DFT results

Q: What does PBEsol on rescaled r2SCAN geometries give for an O_i center in TiN (titanium(III) nitride) (No. 225) (most stable position, O coordination: 4 Ti + 4 N, O source: O2(g)) (remark: not checked against measurements)?
A: The solution energy (without zero-point energy) is 2.22 eV and the solution energy (with zero-point energy from r2SCAN) is 2.30 eV.

Q: What does r2SCAN+rVV10 give for wurtzite Al0.75Sc0.25N containing 16.7 at.% gallium relative to total cations (ε = +1% (biaxial), (0001) film, Al28Sc12Ga8N48 SQS supercell, collective wurtzite-to-wurtzite inversion via the layered-hexagonal geometry)?
A: The spontaneous polarization (half the charge switched along c) is 113.3 μC/cm², the mean travel of the anions relative to the cations is 1.073 Å and the effective charge of an anion over its travel is -3.04 e.

Task: estimate the transition-state theory on optB88-vdW//r2SCAN+rVV10 result for bis(ethylcyclopentadienyl)ruthenium adsorbed on a full inhibitor layer of butylphosphonic acid (bound by BuPO3H2 → PC4H10O3* + ½ H2; 5.7 per nm²) on bare Ru(0001) surface (surface cell area 1.57 nm²) (remark: not checked against measurements; the reference layer relaxed to a lower form; with estimated vibrations).
Answer: Arrhenius activation energy of molecular desorption (250 °C) 0.89 eV, log10 of the rate constant of molecular desorption in s⁻¹ (150 °C) 7.6, log10 of the rate constant of molecular desorption in s⁻¹ (250 °C) 9.7 and log10 of the rate constant of molecular desorption in s⁻¹ (350 °C) 11.0

Task: estimate the GGA-PBEsol result for Pb3AgZr5 (No. 193) (r2SCAN-relaxed structure).
Answer: ballistic conductance per area (across the (0001) plane) 0.568 ×10¹⁵ S/m², ballistic conductance per area (across the (10-10) plane) 0.245 ×10¹⁵ S/m², ballistic conductance per area (across the (11-20) plane) 0.246 ×10¹⁵ S/m² and ballistic conductance per area (across the (10-11) plane) 0.473 ×10¹⁵ S/m²

Q: What does transition-state theory on ωB97M-V//r2SCAN+rVV10 give for the ligand transfer F* + CCl4 → Cl* + CFCl3, which hands Cl to a top Al atom (originally bonded to 6 F) on α-AlF3(01-12) at its sixfold site (1.92 nm² cell) (remark: r2SCAN+rVV10 missed its lab check on barriers; a higher saddle may lie on the way; the barrier may be largely the molecule's release from another site; the saddle may be that of another motion)?
A: The log10 of the rate of crossing the barrier in s⁻¹ (from the gas at 1 Torr, per free site, 150 °C) is -1.3, the log10 of the rate of crossing the barrier in s⁻¹ (from the gas at 1 Torr, per free site, 250 °C) is -0.7, the log10 of the rate of crossing the barrier in s⁻¹ (from the gas at 1 Torr, per free site, 350 °C) is -0.3, the log10 of the rate constant of crossing the barrier in s⁻¹ (from the adsorbed state, 150 °C) is 3.5, the log10 of the rate constant of crossing the barrier in s⁻¹ (from the adsorbed state, 250 °C) is 5.2 and the log10 of the rate constant of crossing the barrier in s⁻¹ (from the adsorbed state, 350 °C) is 6.5.

Q: What does harmonic transition-state theory on RPBE//rev-vdW-DF2 give for the step with initial state cyclo[C(CHC)CHCHCHCH]* and final state CHCHCHCHCCHC* on Rh (111)?
A: The log10 of the forward rate constant in s⁻¹ (200 °C) is 0.7, the log10 of the forward rate constant in s⁻¹ (300 °C) is 2.9, the log10 of the forward rate constant in s⁻¹ (400 °C) is 4.4 and the log10 of the backward rate constant in s⁻¹ (300 °C) is 5.7.

Task: estimate the ωB97M-V/C-PCM//B3LYP-D4 result for hydrolytic cleavage of the silicon–oxygen bond of the SiO2 model compound Si(OH)F2-OSiH3 by H3O⁺ in aqueous acid (3 additional explicit H₂O, etchant at 1 mol L⁻¹, associative reaction path) (remark: this method missed its lab check; probably too high, as the hydronium must stay beside the bond).
Answer: Gibbs energy of the fourth transition state relative to the separated reactants (Si-O breaks and H transfer, 25 °C) 80.0 kJ/mol and Gibbs energy of the product complex relative to the separated reactants (25 °C) 60.4 kJ/mol

Task: estimate the r2SCAN+rVV10 result for the etch step (*O)SiF3 + H2O(g) → *OH + SiF3(OH)(g) (H2O breaking the last Si-O back bond) on OH-terminated SiO2(101) (α-cristobalite, single silanols, 4.9 OH nm⁻²) (cell area 1.63 nm²).
Answer: zero-point correction to the activation barrier (from the adsorbed state) -0.10 eV, zero-point correction to the transition-state energy (relative to the separated reactants) 0.01 eV, zero-point correction to the adsorption energy before reaction 0.11 eV and zero-point correction to the reaction energy (from the separated reactants to the separated products) 0.03 eV

Task: estimate the rev-vdW-DF2 result for the reaction MoO(NH)Cl* → MoONCl* + H* on Mo/N-terminated β-Mo2N(001).
Answer: N-H distance in the transition state (breaking bond) 1.42 Å, magnitude of the transition state's imaginary frequency (rigid slab) 1279 cm-1, net Bader charge on the adsorbate in the transition state -1.22 e and zero-point correction to the forward barrier -0.17 eV

Q: What does HSE give for a near-interface oxygen vacancy at the Al2O3/In0.5Ga0.5As(001) interface with cation termination (5.8 Å into the amorphous Al2O3 from interface 2, the lower cation-terminated (001) face of In0.5Ga0.5As against Al2O3, at a site bonded to 3 Al) (remark: one site in one model)?
A: The net spin moment (charge state +1) is 1 μB, the shortest distance across the vacancy, Al-Al (charge state +1) is 3.10 Å and the largest Hirshfeld spin of one atom, on Al (charge state +1) is 0.34 μB.

Task: estimate the r2SCAN ΔSCF on r2SCAN+rVV10 geometries result for a surface Ge atom (bonded to 2 H and 2 Si; 0.1 Å above the adsorbate-free surface's top heavy atom) beside reacted F2 (split into 2 × F (on Si)) on Si0.5Ge0.5(100)-(2×1):H with one H per dimer atom (coverage 0.82 × 10¹⁴ cm⁻²) (remark: one random arrangement of the alloy; a 3p hole stands in for the 3d one; other products may be lower).
Answer: core-level Ge 3d5/2 binding energy (from the vacuum level of the adsorbate-free surface, calibrated to one measured line) 34.02 eV, core-level Ge 3d5/2 binding-energy shift (relative to the substrate's own line) 0.38 eV, initial-state part of the Ge 3d5/2 shift (relative to the substrate's own line) -0.10 eV and final-state (screening) part of the Ge 3d5/2 shift (relative to the substrate's own line) 0.48 eV

Task: estimate the scalar-relativistic MP2 result for an isolated system of one neutral chlorine atom and one neutral iron atom (lowest state identified, atoms colliding head-on, vs. initial relative kinetic energy) (remark: not checked against measurements).
Answer: distance of closest approach (at 3 eV) 1.496 Å, distance of closest approach (at 10 eV) 1.347 Å, distance of closest approach (at 30 eV) 1.143 Å, distance of closest approach (at 100 eV) 0.885 Å, distance of closest approach (at 300 eV) 0.689 Å and distance of closest approach (at 1000 eV) 0.475 Å